DFT results

the study of adsorption in HSE06+D4 (starting from r2SCAN's structures) gives the (110) surface of WMoSi4 (P4/mmm) an adsorption energy of oxygen from HSE06 with the D4 dispersion correction of -1.14 eV.

hybrid DFT (HSE06) gives Cu$_{2}$BeSiS$_{4}$ (#82) a volume of 16.8 A^3/atom.

DFT (r2SCAN) gives the (001) surface of Ca3SiO4Cl2 (P21/c) an E$_{surf}$ of 0.63 J/m2.

hybrid DFT (HSE06) gives brannerite-type cadmium metavanadate (#12) a calculated smallest valence-to-conduction band separation at the same k-point of 3.75 eV and a calculated band gap with SOC of 3.68 eV.

DFT (r2SCAN) predicts that BiInO4 (P2/c) has a calculated density of 8.21 g/cm3, an E$_{hull}$ (compound itself excluded from the hull) of 31 meV per atom and a cohesive energy of 3.94 eV atom⁻¹.

DFT (r2SCAN) predicts that eta-Ti$_{3}$N$_{2}$ (without spin polarization) has a ΔE$_{f}$ of -1.67 eV atom⁻¹.

DFT (r2SCAN) predicts that Mg3(BO3)2 (Pnnm) has a surface oxygen vacancy formation energy of 6.55 eV.

hybrid DFT (HSE06) predicts that cesium lanthanum double tungstate (#126) has a ΔE$_{f}$ of -2.58 eV atom⁻¹.

DFT (r2SCAN) predicts that NaCrTe$_{2}$ (#164) has a volume of 26.4 A^3/atom.

DFT (LDA) gives a (010) slab of SrMg$_{5}$Ge$_{2}$ (#71) an E$_{surf}$ of 0.75 J/m2.

r2SCAN+rVV10 predicts that SrMg$_{6}$Al$_{2}$ (#166) has a ΔE$_{f}$ of 0.05 eV atom⁻¹.

hybrid DFT (HSE06) predicts that Ag$_{2}$TaNbO$_{6}$ (#123) has a calculated smallest valence-to-conduction band separation at the same k-point of 3.07 eV, a calculated band gap with SOC of 2.80 eV, a calculated density of 7.86 g/cm3 and an E$_{hull}$ (compound itself excluded from the hull) of 41 meV per atom.